DFT results

formula  space group  case  method  result
BAs  P63/mmc  sheet, 2 layers  DFT-HSE06  conduction band minimum below the vacuum level 4.60 eV
YLuB4C4  P4/m  -  TPSS  formation energy -0.54 eV atom⁻¹
Cd2ZnS2Se  P3m1  (11-20) surface, t_film = 4.1 Å  DFT (LDA)  conduction band minimum below the vacuum level 3.98 eV
VC  -  slab cut parallel to the (001) plane, t ≈ 8 Å, outermost V atoms replaced with Zr  DFT-PBE  electron work function 4.31 eV